First-principles data

Cu (space group Fm-3m), Ru-Ti pair (Ru on Cu's site and Ti on Cu's site), 108-site supercell, 2.34 Å apart, on lattice sites 2.53 Å apart, sharing 4 host neighbours; RPBE on rescaled r2SCAN geometries (remark: the same calculation in r2SCAN missed its lab check on indium's pairs in Cu and Ag; the interaction reaches far, so further shells and periodic images may matter); binding energy (positive if they attract): 0.806 eV
Mo (space group Im-3m), substitutional-interstitial Al-H pair (Al on the Mo site), 108-site supercell, pair separation 2.83 Å, 2 common host neighbors, H coordinated by 4 Mo; PBEsol on rescaled r2SCAN geometries (remark: not checked against measurements); binding energy (positive if they attract): 0.102 eV
Co (space group Fm-3m), pair of hydrogen and oxygen interstitials, supercell: 108 sites, separation: 2.52 Å, shared host neighbors: 2, Co neighbors: 6 for H, 6 for O; r2SCAN (remark: not checked against measurements; r2SCAN overstates cobalt's moment); binding energy (positive if they attract): 0.038 eV
Al2 Cu1 (space group I4/mcm), pair of oxygen and sulfur interstitials, structure: θ phase, supercell: 96 sites, pair distance: 4.91 Å, shared host neighbours: none, O coordination: 4 Al, S coordination: 4 Al; r2SCAN (remark: not checked against measurements; the lone S has another site of nearly the same energy); binding energy (positive if they attract): -0.057 eV
Nb adatom on a free-standing 1T-HfSe₂ monolayer with a nearest-neighbour Se divacancy across the layer, one vacancy in the top and one in the bottom face; RPBE on r2SCAN+rVV10 geometries (remark: the same calculation in r2SCAN+rVV10 missed its lab check; the empty opening is metastable); binding energy (at its deepest site, against the free atom, positive if bound): 4.61 eV; energy relative to the free atom (at the transition state for passing through): -3.19 eV; energy relative to an adatom on the pristine sheet (at its deepest site): -0.59 eV; energy relative to an adatom on the pristine sheet (at the transition state for passing through): 0.84 eV
single Sc atom on unsupported 1H-phase WSe₂ monolayer with a pore left by removing one W and its full shell of six Se; rev-vdW-DF2 on r2SCAN+rVV10 geometries (remark: the same calculation in r2SCAN+rVV10 missed its lab check; the empty opening is metastable); binding energy (at its deepest site, against the free atom, positive if bound): 6.96 eV; energy relative to the free atom (at the transition state for passing through): -6.53 eV; energy relative to an adatom on the pristine sheet (at its deepest site): -5.47 eV; energy relative to an adatom on the pristine sheet (at the transition state for passing through): -5.04 eV
one Br atom on a free-standing trigonal-prismatic (1H) MoS₂ monolayer with one missing S in each face at the closest possible spacing; RPBE-D3(0) on r2SCAN+rVV10 geometries (remark: barely checked against measurements); binding energy (at its deepest site, against the free atom, positive if bound): 2.69 eV; energy relative to ½ Br2 (at its deepest site): -1.58 eV; energy relative to an adatom on the pristine sheet (at its deepest site): -1.97 eV
Ru (space group P6₃/mmc), substitutional-interstitial W-O pair (W on the Ru site), 96-site cell, 1.90 Å separation, no common host neighbours, O with 3 Ru neighbours; r2SCAN (remark: not checked against measurements; the interaction reaches far, so further shells and periodic images may matter); binding energy (positive if they attract): 0.220 eV